Computed values

When the S_N defect in wurtzite InN (No. 186) (6.25% S doping) is calculated with PBEsol, the length of lattice vector a is 3.574 Å, the c-axis lattice parameter is 5.798 Å, the average distance from the impurity site to the 4 nearest atoms is 2.510 Å and the relative change in mean atomic volume is 3.583 %.
When the C_N defect in willemite-II Si3N4 (12.5% C doping) is calculated with PBE (remark: doubtful), the total spin magnetic moment of the cell is 0.200 μ_B and the max. atomic spin moment ms is 0.047 μ_B.
When the Va_W^0 defect in scheelite SrWO4 (24-site supercell) is calculated with PBEsol, the total spin magnetic moment of the cell is 6 μ_B.
We ran GFN1-xTB (tight binding) on the Sb_Ge defect (site 3 of 3) in 6H-GeC (substitution level 1/18) and found that its computed energy separation between the highest filled and lowest empty states is 0.000 eV.